Task: estimate the DFT-PBEsol result for Co incorporated on the Cu sublattice (CoCu) in La5CuBi3 (P63/mcm, no. 193) (1 in 4) (remark: doubtful).
Answer: substitution energy E_sub 0.21 eV

Task: estimate the DFT-r2SCAN result for Fe7Al4Ge6 (Im-3m, no. 229) (remark: doubtful).
Answer: density of states within about 0.4 eV of the Fermi energy 0.407 states/eV per atom, spin polarisation of the electronic states near the Fermi level -57.77 % and maximum local spin moment 1.952 Bohr magnetons

Q: What does DFT-r2SCAN give for a neutral Fe-on-Ga antisite (next to 1 Fe, 1 Ga and 2 Ir) in Y2FeIrGa4 (Amm2) (32-atom cell, from the pure elements) (remark: not the ground state)?
A: The E_f is 1.23 eV.

Task: estimate the MACE-MPA-0 (machine-learned potential) result for a neutral native Co interstitial (Co(i)) in NbCo2Te3 (P21/m, no. 11) (24-atom cell, from the pure elements) (remark: doubtful: it includes the strain energy of another functional's geometry).
Answer: E_f 0.68 eV